Relaxed structures from a DFT study of interstitial H near the interface of ZrO2/SiO2 on Si(001)

They can include metastable forms and reference structures, such as a clean host or a free molecule. Learned potentials proposed many of the starting structures, and made any amorphous part.

A periodic cell (H5O130Si122Zr33, charge -1), relaxed in r2SCAN:
290
Lattice="10.8885 0 0 0 10.8885 0 1.0815 -0.3679 38.1182" pbc="T T T"
O 2.85 2.735 0.181
O 8.306 8.122 0.231
Si 4.035 3.855 0.304
Si 9.457 9.27 0.284
Si 1.589 1.734 0.437
Si 1.993 7.04 0.393
Si 4.09 9.387 0.44
Si 7.192 6.974 0.512
Si 7.507 1.798 0.584
Si 9.175 3.58 0.627
Si 2.815 0.052 1.637
Si 0.232 8.143 1.562
Si 8.476 0.021 1.736
Si 5.668 2.778 1.673
Si 3.022 5.461 1.741
Si 8.295 5.385 1.817
Si 5.621 8.195 1.763
Si 0.092 2.762 1.875
Si 4.259 1.379 2.998
Si 9.769 6.795 3.019
Si 1.514 9.53 3.02
Si 1.548 4.159 3.09
Si 7.02 9.575 3.066
Si 9.77 1.298 3.218
Si 6.913 4.104 3.18
Si 4.327 6.807 3.15
Si 5.612 0.026 4.407
Si 2.912 2.738 4.398
Si 2.894 8.19 4.41
Si 8.385 8.167 4.391
Si 8.332 2.707 4.465
Si 0.197 5.488 4.462
Si 0.239 10.835 4.516
Si 5.627 5.467 4.556
Si 1.586 1.373 5.812
Si 6.959 1.365 5.807
Si 4.229 4.083 5.826
Si 9.713 4.093 5.801
Si 1.547 6.846 5.807
Si 7.036 6.838 5.828
Si 4.264 9.544 5.788
Si 9.713 9.5 5.82
Si 8.337 -0.003 7.141
Si 2.927 0.018 7.185
Si 5.611 2.731 7.164
Si 11.078 2.726 7.159
Si 8.368 5.45 7.189
Si 2.884 5.471 7.162
Si 5.637 8.19 7.164
Si 11.069 8.158 7.189
Si 9.689 1.362 8.506
Si 1.532 4.116 8.521
Si 6.971 4.084 8.526
Si 4.267 6.809 8.52
Si 1.542 9.529 8.526
Si 7 9.549 8.533
Si 4.284 1.383 8.551
Si 9.716 6.809 8.565
Si 5.663 0.03 9.895
Si 11.025 -0.024 9.861
Si 8.316 2.707 9.884
Si 2.92 2.784 9.869
Si 5.619 5.446 9.892
Si 11.061 5.439 9.916
Si 2.919 8.179 9.885
Si 8.338 8.177 9.908
Si 1.521 1.382 11.108
Si 9.643 4.086 11.236
Si 1.547 6.819 11.246
Si 4.321 9.541 11.222
Si 6.994 1.36 11.323
Si 4.285 4.105 11.303
Si 6.959 6.816 11.256
Si 9.672 9.536 11.303
Si 2.93 0.085 12.43
Si 11.011 2.648 12.474
Si 2.926 5.513 12.631
Si 8.295 5.461 12.625
Si 11.07 8.165 12.617
Si 8.293 -0.041 12.736
Si 5.645 2.733 12.695
Si 5.648 8.191 12.654
Si 1.489 4.035 13.735
Si 1.627 9.608 13.773
Si 4.244 1.309 13.959
Si 9.728 1.327 13.984
Si 9.694 6.812 13.985
Si 6.96 4.129 14.085
Si 4.215 6.933 14.055
Si 6.967 9.475 14.197
Si 2.582 2.509 15.088
Si 10.904 5.17 15.111
Si 0.51 0.174 15.198
Si 3.242 8.776 15.244
Si 8.662 2.966 15.261
Si 5.058 10.401 15.272
Si 5.777 5.784 15.353
Si 8.2 7.838 15.527
O 1.527 1.378 15.623
O 9.809 4.072 15.706
O 7.012 6.758 15.807
H 0.832 5.794 16.174
O 3.002 3.325 16.419
O 8.086 2.217 16.581
O 11.165 10.232 16.593
H 5.327 -0.052 16.672
O 4.954 5.495 16.721
O 2.461 8.647 16.706
O 8.861 8.1 17.013
Si 1.256 9.349 17.569
O 6.335 3.632 17.759
O 9.993 5.898 17.939
Si 2.522 3.371 17.97
Si 7.703 2.8 18.069
O 0.98 3.927 18.06
Si 5.196 4.741 18.141
Si 9.767 7.477 18.231
O 11.206 8.217 18.232
O 9.129 3.495 18.511
O 2.635 1.882 18.569
O 3.718 4.238 18.644
Si 10.427 4.482 18.631
O 1.937 10.25 18.721
O 7.298 1.552 18.997
O 5.758 5.698 19.3
Si 2.057 0.751 19.557
O 9.051 7.651 19.695
H 7.12 3.956 19.901
O 0.572 1.269 19.959
O 6.677 10.08 20.026
O 10.67 4.778 20.188
Si 7.488 0.59 20.278
O 9.098 0.352 20.423
Si 6.5 5.058 20.704
O 2.957 0.574 20.88
Si 10.368 1.054 21.109
Si 9.317 8.007 21.275
Zr 6.034 8.725 21.324
O 6.375 6.651 21.419
O 5.362 4.162 21.532
O 10.481 9.034 21.465
O 7.063 1.24 21.689
O 7.894 4.884 21.714
O 3.282 5.73 21.764
O 10.051 2.452 21.931
Zr 9.864 4.505 21.926
O 4.156 8.229 21.986
O 7.939 8.547 22.049
O 2.928 3.139 22.232
O 1.572 7.66 22.217
Si 3.98 4.359 22.276
O 9.596 6.698 22.251
O 10.985 0.291 22.408
Si 3.04 7.154 22.461
O 5.398 10.276 22.623
Zr 3.214 1.022 22.809
Zr 0.712 9.222 23.144
O 11.414 4.845 23.212
Zr 7.617 6.484 23.201
O 2.586 9.961 23.337
Zr 6.621 0.828 23.59
O 4.947 1.949 23.675
O 1.653 1.797 23.793
O 3.933 4.568 23.945
O 6.535 4.965 24.027
O 5.914 7.557 24.029
Zr 10.471 1.522 24.061
O 8.457 1.93 24.085
O 8.981 4.774 24.067
O 3.351 7.175 24.131
Zr 1.925 3.817 24.248
Zr 4.485 9.156 24.165
Zr 10.448 6.055 24.789
O 8.685 7.361 24.829
O 11.493 7.861 24.751
O 10.7 10.593 24.846
O 6.264 10.113 24.961
Zr 5.096 5.944 25.105
O 3.747 0.315 25.159
Zr 7.599 3.583 25.151
O 11.052 3.068 25.344
O 6.634 1.651 25.638
O 1.402 5.475 25.568
Zr 4.593 2.207 25.813
O 2.759 3.014 26.005
O 5.648 3.994 26.125
Zr 2.169 7.303 26.111
O 3.766 8.737 26.105
O 6.684 6.304 26.503
O 3.785 6.009 26.642
O 8.627 9.748 26.584
O 9.824 6.019 26.698
Zr 6.84 -0.232 26.84
Zr 8.322 7.567 26.819
Zr 10.547 10.382 26.906
O 1.508 0.774 27.013
O 1.336 9.121 26.997
Zr 3.084 10.455 26.987
O 9.951 1.445 27.141
O 8.049 3.746 27.069
Zr 0.976 2.723 27.243
O 4.754 0.885 27.466
O 6.492 8.853 27.702
Zr 6.527 4.896 28.038
O 10.027 7.987 28.105
O 1.89 6.844 28.19
O 7.308 1.114 28.327
O 10.435 3.925 28.332
Zr 8.939 2.473 28.549
O 2.285 3.753 28.453
Zr 3.387 5.47 28.634
O 4.926 3.669 28.658
O 8.074 6.172 28.685
Zr 10.008 5.891 28.852
O 5.231 6.395 29.019
O 2.869 9.638 28.991
O 10.659 10.349 29.035
Zr 0.885 8.524 29.117
Zr 5.634 1.847 29.365
O 0.898 1.885 29.539
Zr 5.802 8.336 29.54
O 7.332 3.437 29.576
O 5.431 10.506 29.859
O 3.733 1.494 30.044
O 11.059 6.993 30.282
Zr 2.366 2.967 30.362
O 9.267 1.843 30.474
O 2.859 5.126 30.535
O 7.419 8.219 30.555
Zr 3.595 10.346 30.681
Zr 10.914 0.489 30.767
O 9.581 4.634 30.934
O 1.031 9.386 31.049
O 4.46 8.482 31.103
O 5.88 2.47 31.443
Zr 7.952 3.238 31.576
O 1.973 0.892 31.805
O 1.083 3.676 31.885
Si 7.727 8.417 32.125
O 3.559 3.404 32.23
Si 10.608 4.506 32.159
O 7.091 4.94 32.26
Zr 11.192 7.907 32.314
O 9.192 7.874 32.411
O 9.901 0.047 32.483
O 2.438 7.23 32.458
O 7.461 9.96 32.517
Zr 2.549 5.192 32.645
Si 4.862 2.602 32.704
O 11.25 5.839 32.797
O 7.857 1.712 32.854
O 3.213 9.856 32.918
O 6.538 7.592 32.956
Si 8.43 0.236 33.125
O 4.273 1.142 33.125
Si 2.763 0.497 33.187
O 4.757 5.945 33.173
Zr 4.101 7.983 33.17
O 9.797 3.615 33.292
Si 6.403 5.942 33.286
O 5.459 3.323 34.049
O 11.217 8.726 34.144
O 1.931 0.796 34.51
O 2.427 5.206 34.624
O 7.213 5.828 34.703
O 8.281 0.06 34.754
Si 10.003 3.45 34.938
O 3.425 7.616 35.04
O 11.524 2.897 35.301
O 3.5 2.545 35.547
O 8.813 2.512 35.472
O 9.655 4.916 35.518
O 9.266 7.471 35.453
Si 1.968 1.961 35.641
Si 5.127 2.799 35.567
Si 2.442 6.455 35.644
Si 10.763 8.143 35.565
O 6.216 1.575 35.724
Si 8.498 6.061 35.674
Si 7.83 1.245 35.752
O 11.828 6.99 35.958
O 5.447 3.8 36.825
O 10.801 9.228 36.812
O 1.871 1.261 37.106
O 2.866 5.873 37.111
O 7.858 6.002 37.172
O 8.161 0.779 37.259
H 5.819 9.592 37.348
H 10.752 3.641 37.424
O 4.088 7.883 38.088

A periodic cell (H5O130Si122Zr33, charge +1), relaxed in HSE06:
290
Lattice="10.8885 0 0 0 10.8885 0 1.0815 -0.3679 38.1182" pbc="T T T"
O 2.86 2.72 0.158
O 8.326 8.108 0.226
Si 4.035 3.845 0.308
Si 9.463 9.265 0.303
Si 1.601 1.724 0.435
Si 2.007 7.051 0.407
Si 4.104 9.384 0.449
Si 7.206 6.972 0.527
Si 7.512 1.798 0.602
Si 9.179 3.571 0.643
Si 2.83 0.05 1.642
Si 0.246 8.147 1.575
Si 8.482 0.016 1.743
Si 5.674 2.778 1.681
Si 3.032 5.457 1.739
Si 8.311 5.384 1.826
Si 5.636 8.193 1.77
Si 0.109 2.757 1.871
Si 4.273 1.377 3.002
Si 9.787 6.793 3.024
Si 1.533 9.533 3.026
Si 1.563 4.155 3.09
Si 7.035 9.571 3.074
Si 9.789 1.292 3.214
Si 6.927 4.104 3.182
Si 4.346 6.798 3.151
Si 5.632 0.028 4.406
Si 2.931 2.74 4.398
Si 2.917 8.188 4.405
Si 8.407 8.166 4.393
Si 8.354 2.707 4.456
Si 0.219 5.488 4.46
Si 0.26 10.837 4.518
Si 5.648 5.466 4.559
Si 1.61 1.374 5.81
Si 6.986 1.366 5.799
Si 4.254 4.081 5.825
Si 9.736 4.092 5.793
Si 1.572 6.847 5.801
Si 7.061 6.837 5.826
Si 4.288 9.543 5.783
Si 9.737 9.499 5.818
Si 8.366 0.003 7.131
Si 0.217 2.732 7.149
Si 2.955 0.02 7.179
Si 5.642 2.731 7.158
Si 2.914 5.476 7.152
Si 8.398 5.452 7.182
Si 0.211 8.162 7.183
Si 5.665 8.194 7.156
Si 4.319 1.38 8.544
Si 9.72 1.367 8.493
Si 1.566 4.119 8.506
Si 7.004 4.086 8.516
Si 4.296 6.815 8.51
Si 1.575 9.532 8.519
Si 7.03 9.553 8.518
Si 9.75 6.811 8.556
Si 11.061 -0.013 9.845
Si 5.697 0.024 9.889
Si 8.354 2.713 9.871
Si 2.959 2.79 9.85
Si 11.109 5.449 9.901
Si 5.651 5.451 9.875
Si 2.956 8.186 9.879
Si 8.372 8.188 9.888
Si 1.569 1.387 11.089
Si 9.696 4.091 11.21
Si 1.592 6.825 11.241
Si 6.989 6.83 11.228
Si 4.358 9.538 11.226
Si 7.03 1.362 11.302
Si 4.318 4.113 11.285
Si 9.71 9.546 11.28
Si 2.972 0.096 12.423
Si 11.074 2.665 12.451
Si 2.976 5.522 12.63
Si 8.351 5.486 12.568
Si 11.113 8.185 12.591
Si 8.333 -0.033 12.71
Si 5.675 2.735 12.664
Si 5.684 8.178 12.659
Si 1.541 4.051 13.738
Si 1.673 9.613 13.764
Si 9.791 1.332 13.938
Si 9.73 6.835 13.944
Si 4.282 1.325 13.953
Si 7.021 4.146 14
Si 4.265 6.913 14.091
Si 7.005 9.487 14.169
Si 2.625 2.522 15.099
Si 10.935 5.201 15.074
Si 0.562 0.192 15.176
Si 8.729 3.005 15.153
Si 3.285 8.78 15.237
Si 5.097 10.405 15.248
Si 5.88 5.754 15.341
Si 8.237 7.859 15.482
O 1.566 1.396 15.628
O 9.837 4.107 15.677
O 7.066 6.773 15.806
H 0.811 5.824 16.178
O 8.124 2.265 16.485
O 3.041 3.302 16.469
O 11.208 10.267 16.589
H 5.373 -0.061 16.652
O 2.501 8.671 16.713
O 5.21 5.311 16.765
O 8.903 8.128 16.98
Si 1.295 9.383 17.549
Si 7.89 2.724 17.999
Si 2.563 3.402 18.003
O 6.443 3.435 18.103
O 1.061 4.047 18.119
O 10.021 5.966 18.057
Si 5.322 4.601 18.192
Si 9.784 7.559 18.22
O 11.226 8.284 18.256
O 9.22 3.519 18.492
O 2.564 1.949 18.686
O 3.818 4.207 18.681
Si 10.49 4.54 18.666
O 1.974 10.277 18.722
O 7.676 1.411 18.913
O 5.945 5.538 19.368
Si 1.991 0.754 19.582
O 9.017 7.82 19.666
O 11.334 1.149 19.955
O 6.604 10.149 20.085
Si 7.512 0.574 20.243
O 10.678 4.731 20.258
O 8.993 0.264 20.804
O 2.847 0.608 20.948
Si 6.372 5.162 20.884
Si 10.365 1.012 21.209
O 7.772 4.403 21.184
Si 9.186 8 21.269
H 6.99 2.452 21.406
Zr 5.978 8.778 21.37
O 6.84 1.492 21.495
O 5.262 4.139 21.528
O 6.38 6.63 21.584
O 10.354 8.937 21.711
O 3.27 5.779 21.767
Zr 9.739 4.482 21.898
O 10.048 2.423 22.001
O 4.148 8.252 21.999
O 9.267 6.567 22.083
O 7.841 8.573 22.085
O 2.833 3.166 22.272
Si 3.878 4.379 22.298
O 1.556 7.698 22.256
O 11.059 0.281 22.472
Si 3.02 7.194 22.488
O 5.488 10.271 22.671
Zr 3.101 1.054 22.855
O 11.279 4.822 23.246
Zr 0.691 9.218 23.238
Zr 7.579 6.649 23.434
O 2.597 9.966 23.381
Zr 6.564 0.842 23.731
O 4.899 1.928 23.687
O 1.579 1.829 23.853
O 3.844 4.606 23.948
O 6.461 5.031 23.933
O 8.345 1.97 24.022
O 8.848 4.882 24.039
Zr 10.423 1.543 24.109
O 3.346 7.215 24.149
O 5.884 7.629 24.149
Zr 4.43 9.213 24.24
Zr 1.838 3.844 24.282
O 11.463 7.826 24.79
Zr 10.412 6.022 24.874
O 8.734 7.452 24.888
O 10.62 10.622 24.875
O 6.208 10.17 25.038
Zr 7.489 3.637 25.144
Zr 5.028 5.94 25.111
O 3.703 0.338 25.199
O 10.976 3.088 25.374
O 1.376 5.482 25.583
O 6.569 1.673 25.652
Zr 4.515 2.196 25.876
O 2.701 3.022 26.011
O 5.582 4.01 26.034
O 3.705 8.774 26.135
Zr 2.141 7.315 26.158
O 6.709 6.256 26.443
O 3.758 6.035 26.643
O 9.778 6.002 26.738
O 8.578 9.772 26.659
Zr 8.298 7.584 26.914
Zr 6.777 -0.259 26.953
O 1.459 0.784 27.002
O 7.982 3.743 27.032
O 1.276 9.127 27.018
Zr 10.5 10.418 26.952
Zr 3.006 10.461 27.053
O 9.918 1.464 27.167
Zr 0.931 2.726 27.302
O 4.706 0.875 27.48
O 6.492 8.794 27.718
Zr 6.505 4.91 28.031
O 1.91 6.882 28.204
O 9.97 7.952 28.152
O 7.263 1.135 28.334
O 10.383 3.929 28.342
O 2.254 3.758 28.464
Zr 8.889 2.491 28.564
O 4.921 3.645 28.568
Zr 3.356 5.466 28.657
O 8.018 6.192 28.683
Zr 9.95 5.874 28.921
O 5.212 6.369 28.995
O 2.783 9.698 29.028
O 10.618 10.342 29.031
Zr 0.831 8.52 29.15
Zr 5.606 1.887 29.381
O 0.889 1.882 29.52
O 7.304 3.471 29.564
Zr 5.782 8.302 29.579
O 5.413 10.477 29.798
O 3.733 1.512 30.046
O 11.055 6.954 30.266
O 9.248 1.865 30.443
Zr 2.337 2.96 30.382
O 2.881 5.095 30.528
O 7.392 8.213 30.57
Zr 3.62 10.359 30.687
Zr 10.888 0.487 30.774
O 9.556 4.652 30.931
O 4.43 8.48 31.072
O 0.913 9.369 31.054
O 5.847 2.511 31.422
Zr 7.923 3.259 31.596
O 1.946 0.878 31.773
O 1.06 3.692 31.854
Si 7.717 8.417 32.141
O 3.517 3.396 32.237
Si 10.585 4.509 32.16
O 7.075 4.946 32.273
O 2.427 7.219 32.448
O 9.183 7.868 32.39
Zr 11.17 7.898 32.362
O 9.875 0.097 32.461
O 7.463 9.963 32.506
Si 4.831 2.604 32.701
Zr 2.529 5.191 32.667
O 7.82 1.715 32.804
O 11.242 5.834 32.789
O 3.195 9.851 32.865
O 4.255 1.119 33.043
O 6.523 7.598 32.959
Si 8.407 0.254 33.122
Si 2.741 0.49 33.164
O 4.747 5.961 33.168
Zr 4.071 7.972 33.188
O 9.779 3.611 33.275
Si 6.393 5.95 33.307
O 5.434 3.303 34.039
O 11.183 8.729 34.146
O 1.924 0.792 34.484
O 2.43 5.231 34.612
O 8.262 0.08 34.738
O 7.204 5.84 34.709
Si 9.996 3.443 34.939
O 3.409 7.629 35.018
O 11.518 2.883 35.275
O 8.799 2.508 35.439
O 9.26 7.465 35.444
O 3.49 2.528 35.512
O 9.642 4.913 35.493
Si 1.962 1.945 35.64
Si 5.114 2.787 35.575
Si 10.745 8.147 35.586
O 6.209 1.57 35.706
Si 8.492 6.059 35.69
Si 2.436 6.468 35.657
Si 7.82 1.25 35.764
O 11.821 6.994 35.926
O 5.437 3.788 36.817
O 10.803 9.222 36.821
O 1.882 1.247 37.095
O 2.865 5.901 37.109
O 7.867 5.998 37.181
O 8.164 0.8 37.26
H 10.726 3.614 37.421
H 5.832 9.586 37.354
O 4.102 7.886 38.088

A periodic cell (H5O130Si122Zr33, charge +1), relaxed in HSE06:
290
Lattice="10.8885 0 0 0 10.8885 0 1.0815 -0.3679 38.1182" pbc="T T T"
O 2.863 2.724 0.153
O 8.332 8.11 0.222
Si 4.036 3.852 0.304
Si 9.463 9.274 0.299
Si 1.602 1.73 0.431
Si 2.009 7.062 0.404
Si 4.111 9.391 0.448
Si 7.207 6.98 0.525
Si 7.514 1.805 0.598
Si 9.184 3.578 0.641
Si 2.834 0.057 1.638
Si 0.249 8.156 1.572
Si 8.484 0.023 1.741
Si 5.677 2.785 1.677
Si 3.034 5.463 1.734
Si 8.314 5.39 1.822
Si 5.641 8.2 1.771
Si 0.113 2.763 1.87
Si 4.279 1.381 3
Si 9.794 6.798 3.02
Si 1.54 9.537 3.023
Si 1.57 4.158 3.088
Si 4.351 6.8 3.147
Si 7.042 9.575 3.075
Si 9.795 1.296 3.212
Si 6.934 4.107 3.179
Si 5.639 0.032 4.406
Si 2.94 2.743 4.397
Si 2.925 8.191 4.403
Si 8.416 8.169 4.392
Si 8.361 2.71 4.454
Si 0.226 5.492 4.458
Si 0.268 10.841 4.515
Si 5.655 5.469 4.556
Si 1.619 1.375 5.809
Si 6.996 1.367 5.799
Si 4.266 4.082 5.823
Si 9.746 4.093 5.791
Si 1.582 6.848 5.8
Si 7.071 6.837 5.825
Si 4.297 9.543 5.782
Si 9.749 9.5 5.817
Si 8.378 0.002 7.13
Si 0.228 2.732 7.149
Si 2.966 0.019 7.178
Si 5.655 2.733 7.158
Si 2.926 5.476 7.151
Si 8.409 5.452 7.181
Si 0.223 8.163 7.182
Si 5.676 8.194 7.155
Si 4.331 1.38 8.54
Si 9.733 1.364 8.494
Si 1.58 4.117 8.505
Si 7.02 4.083 8.52
Si 4.311 6.811 8.51
Si 1.588 9.53 8.521
Si 7.045 9.55 8.517
Si 9.763 6.81 8.554
Si 11.075 -0.015 9.847
Si 2.973 2.788 9.85
Si 5.714 0.026 9.882
Si 8.371 2.71 9.877
Si 5.667 5.448 9.878
Si 11.121 5.446 9.898
Si 2.971 8.18 9.879
Si 8.387 8.183 9.89
Si 1.582 1.387 11.091
Si 9.717 4.089 11.216
Si 1.606 6.816 11.239
Si 7.012 6.819 11.234
Si 4.381 9.536 11.214
Si 7.045 1.357 11.305
Si 4.336 4.105 11.287
Si 9.724 9.542 11.282
Si 2.994 0.091 12.408
Si 11.094 2.665 12.463
Si 2.99 5.51 12.627
Si 8.371 5.472 12.582
Si 5.71 8.183 12.649
Si 11.128 8.176 12.588
Si 8.349 -0.037 12.715
Si 5.695 2.729 12.672
Si 1.694 9.609 13.743
Si 1.569 4.039 13.761
Si 4.301 1.306 13.948
Si 9.8 1.335 13.944
Si 7.047 4.125 14.023
Si 9.755 6.825 13.952
Si 4.285 6.915 14.061
Si 7.03 9.477 14.179
Si 2.651 2.49 15.111
Si 10.958 5.192 15.088
Si 0.573 0.182 15.152
Si 8.751 2.987 15.207
Si 3.299 8.767 15.215
Si 5.114 10.39 15.248
Si 5.897 5.762 15.31
Si 8.268 7.847 15.498
O 1.582 1.372 15.642
O 9.861 4.103 15.698
O 7.087 6.766 15.801
H 0.837 5.819 16.188
O 3.101 3.228 16.497
O 11.196 10.228 16.542
O 8.194 2.244 16.557
H 5.378 -0.071 16.653
O 5.179 5.342 16.719
O 2.497 8.635 16.681
O 8.931 8.091 17.001
Si 1.303 9.375 17.506
Si 2.635 3.408 18.019
Si 7.931 2.743 18.064
O 6.521 3.54 18.05
O 1.124 4.019 18.132
O 10.1 5.961 18.086
Si 5.374 4.668 18.152
Si 9.822 7.548 18.248
O 11.25 8.309 18.278
O 9.287 3.518 18.543
O 2.021 10.329 18.609
O 3.878 4.254 18.678
Si 10.559 4.533 18.7
O 2.725 2.014 18.843
O 7.608 1.507 19.029
O 5.996 5.647 19.295
Si 2.064 0.728 19.566
O 9.056 7.788 19.697
O 11.439 1.209 19.926
O 6.688 10.131 20.032
Si 7.572 0.585 20.333
O 10.791 4.744 20.287
O 9.135 0.25 20.652
H 3.255 2.84 20.665
Si 6.464 5.258 20.794
O 2.893 0.46 20.926
O 7.906 4.619 21.097
Si 10.439 1.031 21.157
Si 9.201 8.029 21.295
Zr 5.992 8.817 21.302
O 5.386 4.237 21.455
O 6.403 6.7 21.541
O 3.142 3.03 21.61
O 7.036 1.267 21.692
O 3.245 5.744 21.696
O 10.358 8.999 21.705
Zr 9.776 4.509 21.889
O 10.082 2.433 21.961
O 4.166 8.195 22.011
Si 3.95 4.364 22.13
O 7.843 8.605 22.081
O 9.343 6.631 22.165
O 1.55 7.679 22.243
O 11.192 0.329 22.425
Si 3.011 7.152 22.456
O 5.429 10.228 22.639
Zr 3.08 0.945 22.853
Zr 0.695 9.223 23.216
O 11.28 4.847 23.32
Zr 7.551 6.629 23.39
O 2.61 9.905 23.368
Zr 6.579 0.848 23.574
O 4.842 1.859 23.605
O 1.689 2.116 23.617
O 3.75 4.372 23.764
O 6.428 5 23.891
Zr 10.484 1.615 24.035
O 8.822 4.903 24.022
O 8.454 1.996 24.096
O 3.323 7.084 24.121
O 5.861 7.573 24.161
Zr 4.472 9.138 24.196
Zr 1.797 3.981 24.517
O 10.694 -0.19 24.841
O 11.45 7.86 24.782
Zr 10.331 6.108 24.856
O 8.663 7.483 24.869
O 6.15 10.171 24.994
Zr 7.487 3.615 25.125
Zr 5.007 5.871 25.087
O 3.571 0.373 25.159
O 11.02 3.022 25.427
O 6.55 1.694 25.565
O 1.239 5.534 25.725
Zr 4.494 2.158 25.76
O 5.536 3.993 25.988
O 2.702 3.034 26.101
O 3.685 8.774 26.091
Zr 2.128 7.349 26.167
O 6.632 6.271 26.429
O 3.697 5.977 26.596
O 8.571 9.794 26.598
O 9.668 6.022 26.71
Zr 6.771 -0.214 26.868
Zr 8.24 7.615 26.898
Zr 10.489 10.441 26.916
O 1.445 0.78 27.034
O 7.932 3.759 27.024
O 1.26 9.137 27.005
Zr 2.999 10.473 27.026
O 9.904 1.462 27.223
O 4.7 0.877 27.409
Zr 0.914 2.702 27.396
O 6.476 8.852 27.692
Zr 6.468 4.934 28.022
O 9.944 7.959 28.122
O 1.942 6.941 28.212
O 7.218 1.169 28.292
O 10.334 3.954 28.341
O 2.205 3.806 28.51
Zr 8.84 2.512 28.555
O 4.89 3.7 28.589
Zr 3.346 5.495 28.668
O 7.962 6.226 28.68
Zr 9.896 5.899 28.904
O 5.18 6.426 28.963
O 2.768 9.718 29.013
O 10.6 10.35 29.012
Zr 11.694 8.539 29.135
Zr 5.574 1.909 29.358
O 0.875 1.902 29.52
O 7.268 3.492 29.564
Zr 5.76 8.358 29.556
O 5.385 10.52 29.793
O 3.701 1.536 30.017
O 11.023 6.967 30.24
O 9.22 1.876 30.428
Zr 2.327 2.991 30.402
O 2.893 5.121 30.545
O 7.365 8.251 30.555
Zr 3.588 10.384 30.675
Zr 10.857 0.498 30.755
O 9.524 4.67 30.934
O 0.893 9.386 31.041
O 4.416 8.514 31.062
O 5.821 2.518 31.411
Zr 7.896 3.275 31.588
O 1.923 0.9 31.764
O 1.039 3.722 31.853
Si 7.693 8.44 32.127
O 3.496 3.408 32.248
Si 10.559 4.533 32.159
O 7.048 4.957 32.272
O 9.852 0.106 32.445
O 2.407 7.24 32.441
O 9.16 7.89 32.37
Zr 11.147 7.919 32.352
O 7.438 9.982 32.507
Si 4.814 2.612 32.697
Zr 2.511 5.215 32.67
O 7.803 1.732 32.8
O 11.217 5.86 32.784
O 6.503 7.614 32.945
O 3.16 9.866 32.856
O 4.233 1.127 33.032
Si 8.389 0.27 33.115
Si 2.716 0.506 33.156
O 4.727 5.98 33.169
Zr 4.052 7.995 33.175
O 9.766 3.629 33.278
Si 6.373 5.969 33.303
O 5.425 3.306 34.034
O 11.162 8.744 34.138
O 1.905 0.812 34.479
O 2.413 5.251 34.613
O 8.257 0.096 34.732
O 7.189 5.862 34.704
Si 9.985 3.46 34.939
O 3.395 7.652 35.01
O 11.508 2.901 35.277
O 8.789 2.523 35.441
O 9.246 7.481 35.441
O 3.481 2.54 35.509
O 9.627 4.929 35.493
Si 1.951 1.961 35.639
Si 5.107 2.795 35.571
Si 10.73 8.164 35.581
O 6.202 1.578 35.705
Si 8.478 6.076 35.687
Si 2.425 6.492 35.654
Si 7.814 1.262 35.763
O 11.81 7.015 35.922
O 5.432 3.798 36.812
O 10.791 9.239 36.816
O 1.877 1.258 37.092
O 2.858 5.921 37.103
O 7.856 6.014 37.179
O 8.162 0.808 37.257
H 10.733 3.625 37.421
H 5.84 9.592 37.354
O 4.11 7.892 38.087
